DFT results

Crystal & Space group & Method & Result \\
\hline
Bi$_{2}$PdO$_{5}$ & Pnma & r2SCAN meta-GGA & electron density-of-states effective mass 2.9 m_e; conduction band effective density of states N$_{c}$ at room temperature 1.2e+20 cm^-3; energy of the next conduction band above the lowest one 0.00 eV; hole effective mass 3.7 m_e; hole DOS mass m$_{dh}$ 7.6 m_e; effective density of states in the valence band at room temperature 5.2e+20 cm^-3 \\
Tl$_{2}$MnCrF$_{6}$ & I4/mmm & r2SCAN+U & electron density-of-states effective mass 0.49 m_e; conduction band effective density of states N$_{c}$ at room temperature 8.5e+18 cm^-3; energy offset of the next same-spin conduction band 0.52 eV; hole effective mass 9.4 m_e; hole DOS mass m$_{dh}$ 15 m_e; effective density of states in the valence band at room temperature 1.4e+21 cm^-3 \\
CsRbMnCl$_{4}$ & P2$_{1}$/m & r2SCAN+U+rVV10 & electron density-of-states effective mass 0.51 m_e; conduction band effective density of states N$_{c}$ at room temperature 9.2e+18 cm^-3; energy offset of the next same-spin conduction band 0.13 eV; hole effective mass 2.0 m_e; hole DOS mass m$_{dh}$ 5.3 m_e; effective density of states in the valence band at room temperature 3.1e+20 cm^-3 \\
C$_{14}$H$_{18}$ & P2$_{1}$/c & r2SCAN+rVV10 & electron density-of-states effective mass 1.7 m_e; conduction band effective density of states N$_{c}$ at room temperature 5.4e+19 cm^-3; energy of the next conduction band above the lowest one 0.08 eV; hole effective mass 6.5 m_e; hole DOS mass m$_{dh}$ 9.1 m_e; effective density of states in the valence band at room temperature 6.9e+20 cm^-3 \\
Li$_{2}$MnTiO$_{4}$ & I$\bar{4}$m2 & r2SCAN+U & electron density-of-states effective mass 2.9 m_e; conduction band effective density of states N$_{c}$ at room temperature 1.3e+20 cm^-3; energy offset of the next same-spin conduction band 0.86 eV; hole effective mass 6.7 m_e; hole DOS mass m$_{dh}$ 5.6 m_e; effective density of states in the valence band at room temperature 3.4e+20 cm^-3 \\
monoclinic SrTeS2 & No. 15 & r2SCAN+rVV10 & electron density-of-states effective mass 0.61 m_e; conduction band effective density of states N$_{c}$ at room temperature 1.2e+19 cm^-3; energy of the next conduction band above the lowest one 0.09 eV; hole effective mass 1.1 m_e; hole DOS mass m$_{dh}$ 4.6 m_e; effective density of states in the valence band at room temperature 2.4e+20 cm^-3 \\
NaGdTe$_{4}$ & P4/nbm & r2SCAN+rVV10 & electron density-of-states effective mass 3.0 m_e; conduction band effective density of states N$_{c}$ at room temperature 1.3e+20 cm^-3; energy offset of the next same-spin conduction band 0.00 eV; hole effective mass 0.45 m_e; hole DOS mass m$_{dh}$ 0.83 m_e; effective density of states in the valence band at room temperature 1.9e+19 cm^-3 \\
SeBr$_{3}$Cl & Pmn2$_{1}$ & r2SCAN+rVV10 & electron density-of-states effective mass 3.1 m_e; conduction band effective density of states N$_{c}$ at room temperature 1.4e+20 cm^-3; energy of the next conduction band above the lowest one 0.10 eV; hole effective mass 1.2 m_e; hole DOS mass m$_{dh}$ 3.1 m_e; effective density of states in the valence band at room temperature 1.4e+20 cm^-3 \\
Cs2MgCdBr6 & R-3m & r2SCAN+rVV10 & electron density-of-states effective mass 0.47 m_e; conduction band effective density of states N$_{c}$ at room temperature 8e+18 cm^-3; energy of the next conduction band above the lowest one 0.88 eV; hole effective mass 2.6 m_e; hole DOS mass m$_{dh}$ 2.3 m_e; effective density of states in the valence band at room temperature 8.7e+19 cm^-3 \\
Ca$_{6}$Cu$_{3}$N$_{5}$ & P4$_{2}$mc & r2SCAN meta-GGA & electron density-of-states effective mass 0.69 m_e; conduction band effective density of states N$_{c}$ at room temperature 1.4e+19 cm^-3; energy of the next conduction band above the lowest one 0.40 eV; hole effective mass 6.1 m_e; hole DOS mass m$_{dh}$ 6.4 m_e; effective density of states in the valence band at room temperature 4e+20 cm^-3 \\
AlAs & - & r2SCAN meta-GGA & electron density-of-states effective mass 0.77 m_e; conduction band effective density of states N$_{c}$ at room temperature 1.7e+19 cm^-3; energy of the next conduction band above the lowest one 0.88 eV; hole effective mass 0.51 m_e; hole DOS mass m$_{dh}$ 2.0 m_e; effective density of states in the valence band at room temperature 7.2e+19 cm^-3 \\
Sc(SeO3)Br & Pnma & r2SCAN meta-GGA & electron density-of-states effective mass 10 m_e; conduction band effective density of states N$_{c}$ at room temperature 8.5e+20 cm^-3; energy of the next conduction band above the lowest one 0.00 eV; hole effective mass 4.3 m_e; hole DOS mass m$_{dh}$ 9.5 m_e; effective density of states in the valence band at room temperature 7.3e+20 cm^-3 \\
Cs2TlMg2F7 & I4/mmm & r2SCAN meta-GGA & electron density-of-states effective mass 2.6 m_e; conduction band effective density of states N$_{c}$ at room temperature 1.1e+20 cm^-3; energy of the next conduction band above the lowest one 0.38 eV; hole effective mass 2.0 m_e; hole DOS mass m$_{dh}$ 4.7 m_e; effective density of states in the valence band at room temperature 2.5e+20 cm^-3 \\
orthorhombic ordered Rb0.25K0.5Li0.25Cl & #63 & r2SCAN+rVV10 & electron density-of-states effective mass 0.46 m_e; conduction band effective density of states N$_{c}$ at room temperature 7.9e+18 cm^-3; energy of the next conduction band above the lowest one 0.60 eV; hole effective mass 6.7 m_e; hole DOS mass m$_{dh}$ 10 m_e; effective density of states in the valence band at room temperature 8.1e+20 cm^-3 \\
SnTe$_{3}$O$_{8}$ & Ia$\bar{3}$ & r2SCAN meta-GGA & electron density-of-states effective mass 0.87 m_e; conduction band effective density of states N$_{c}$ at room temperature 2e+19 cm^-3; energy of the next conduction band above the lowest one 0.26 eV; hole effective mass 12 m_e; hole DOS mass m$_{dh}$ 20 m_e; effective density of states in the valence band at room temperature 2.2e+21 cm^-3 \\
Fr$_{3}$Pu$_{2}$Cl$_{8}$ & P$\bar{1}$ & r2SCAN+rVV10 & electron density-of-states effective mass 7.6 m_e; conduction band effective density of states N$_{c}$ at room temperature 5.3e+20 cm^-3; energy offset of the next same-spin conduction band 0.16 eV; energy offset to the CBM of the other spin channel 1.07 eV; hole DOS mass m$_{dh}$ 13 m_e; effective density of states in the valence band at room temperature 1.1e+21 cm^-3 \\